RhNi3Si2 (#26) by DFT (r2SCAN) -> theoretical band gap 0.0 eV
VSn2Se6 (#12) by DFT (LDA) (remark: doubtful: the cells may differ in a second way, such as a distortion that only some of them made, so their differences needn't come from the stated change) -> theoretical band gap 0.0 eV
inverse Heusler Mn2CoAl by hybrid DFT (HSE06) (remark: doubtful) -> theoretical band gap 0.0 eV
Pb5CdS6 (C2/m), (100) surface, 10.1 Å film by hybrid DFT (HSE06) -> theoretical band gap 1.6 eV
ScCrO4 (#141) by DFT-PBEsol -> theoretical band gap 0.0 eV
Cs4OBr2 (I4/mmm) by PBE0-1/3 -> theoretical band gap 3.1 eV
VPd6Cu5 (#65) by HSE12s -> theoretical band gap 0.0 eV
(110) Sc5NiAg4 surface (#123), 4.6-Å-thick slab by hybrid DFT (HSE06) -> theoretical band gap 0.0 eV
SrCo2Ga5 (Immm), (100) surface, 5.9 Å film by HSE12 -> theoretical band gap 0.0 eV
ScPd7Ge2, (100) film, about 8 Å thick (on the ordered crystal's own axes), with Pt for the outermost Pd by hybrid DFT (HSE06) -> theoretical band gap 0.0 eV
CsRbAg6Te2S2 (#8) by DFT-PBEsol -> theoretical band gap 1.5 eV
(110) L21 ThAu2In surface, 12.5-Å-thick slab by hybrid DFT (HSE06) -> theoretical band gap 0.0 eV
BaMgAgGa (R3m) by HSE03+SOC -> theoretical band gap 0.0 eV
FeTi2Si2 (P4/mbm) by BEEF-vdW -> theoretical band gap 0.0 eV
As2OS2 (#12) by DSH -> theoretical band gap 2.3 eV
Ba4Mg3Ag (P4/mmm), (110) surface, 11.9 Å film by HISS -> theoretical band gap 0.0 eV